Computed values

1. lithium gallium telluride (LiGaTe₂) (space group R3m, No. 160), (112̄0) surface plane, 19.8 Å thin film: GGA-PBE surface formation energy 0.13 J/m2
2. Ga8Se5S3 (space group P3m1), Si substituting for Ga (site 5 of 8), 12.5% Si: HSE (remark: doubtful) calculated widest gap in the density of states around EF 0.813 eV, net μ_spin per cell 0.440 μ_B, largest atomic spin magnetic moment 0.072 μ_B
3. Ge₄O₂SeTe (space group Pm, No. 6): r²SCAN+rVV10 ΔHf -0.52 eV atom⁻¹
4. cadmium arsenide (CdAs) (space group Pbca, No. 61), (010) surface plane, 3.9 Å thin film: HSE06@PBE ionization potential (IP) 4.84 eV
5. GaAlNP(112̄0) (space group P3m1, No. 156), 3.5 Å thin film: GGA-PBE surface formation energy 0.29 J/m2
6. ordered PdGe₀.₅Si₀.₅(100) (space group Pmn2₁, No. 31), 3.4 Å thin film: GGA-PBEsol avg. NN distance rNN 2.328 angstrom, film thickness t from the outermost nuclear positions 2.409 angstrom, shortest interatomic distance d_min 2.270 angstrom
7. HfSn₃S₇Se (space group Pm, No. 6): PBE+D3(BJ) length of lattice vector a 6.384 angstrom, cell length b 3.656 angstrom, unit-cell edge length c 11.72 angstrom
8. Y3GaAlN5 (space group Cm), neutral Y vacancy (site 3 of 3), 30-atom cell: vdW-DF-cx (remark: doubtful: the moment doesn't fit the electron count, so bands are partly filled on this k-mesh) net μ_spin per cell 1.837 μ_B, largest atomic spin magnetic moment 0.383 μ_B